First-principles data

α-cristobalite SiO2(101) with 4.9 single silanols per nm², band of the symmetric Si-C stretch of CH3 bonded to Si (mixed with the symmetric Si-O stretch of O bonded to two Si; motion of the slab's own bonds; one mode per cell) at the reacting site after the step O-H* + SiMe3Cl → O-SiMe2Cl* + CH4, 1.6 nm² cell / r2SCAN+rVV10 (remark: the product may have lower forms) / ⟨d⟩ of the stretching bonds: 1.841 Å / longitudinal interatomic force constant (Cartesian IFC) of the bond: 16.4 eV/Å²